compound, symmetry, system, theory, result
Pnma BaBr2(001) on P3121 GeO2(10-10), -, -, r2SCAN+rVV10 with HSE06 band edges, valence band offset ΔEv (positive if lower in GeO₂) 2.22 eV; conduction band offset ΔEc (positive if lower in GeO₂) 1.98 eV
tetragonal Ag₄TiSe₄, #121, electrons, HSE06 + spin-orbit coupling, peak thermoelectric power factor per relaxation time at 300 K 8.7 ×10¹⁰ W/(m K² s); peak thermoelectric power factor per relaxation time at 600 K 15 ×10¹⁰ W/(m K² s); peak thermoelectric power factor per relaxation time at 900 K 20 ×10¹⁰ W/(m K² s)